Calculated properties

crystal & system & method & remark & (+1/-1) charge transition level above the VBM of 4H-SiC [eV] & (0/-1) charge transition level above the VBM of 4H-SiC [eV] \\
\hline
an O vacancy with added F near the interface of SiO2 on the polar faces of 4H-SiC & 0.9 Å into the amorphous SiO2 from interface 1, the Si face, (0001), of 4H-SiC against SiO2 & HISS & one site in one model; the passivant doesn't stay bonded at the defect; the same calculation in HSE06 missed its lab check & 3.24 & 3.30 \\